{"compound": "Ca-Pd-Ag compound Ca5Pd2Ag2", "space_group": "Cmce, orthorhombic", "method": "r2SCAN", "volume-specific absorption cross-section σ_abs/V of a small sphere in H₂O (400–700 nm) [μm²/μm³]": 36, "volume-specific absorption cross-section σ_abs/V of a small sphere in H₂O (700–1350 nm) [μm²/μm³]": 6.7}
{"compound": "Tl2OsI2Br4", "space_group": "C2/m, monoclinic", "method": "r2SCAN+rVV10", "average Bader charge of Tl [e]": 0.68, "average Bader charge of Os [e]": 0.96, "average Bader charge of I [e]": -0.30, "average Bader charge of Br [e]": -0.43}
{"compound": "CaYCuSi3 (calcium yttrium copper silicide)", "space_group": "Fmmm, orthorhombic", "method": "r2SCAN", "ε1 at 633 nm": 11, "imaginary part of the dielectric function at 633 nm": 17}
{"compound": "Tl3Cd2I7 (thallium cadmium iodide)", "space_group": "Pbam, orthorhombic", "method": "r2SCAN+rVV10", "stiffness coefficient c11 [GPa]": 22.6, "stiffness coefficient c12 [GPa]": 10.4, "stiffness coefficient c13 [GPa]": 12.3, "stiffness coefficient c22 [GPa]": 27.3, "stiffness coefficient c23 [GPa]": 17.2, "stiffness coefficient c33 [GPa]": 29.6}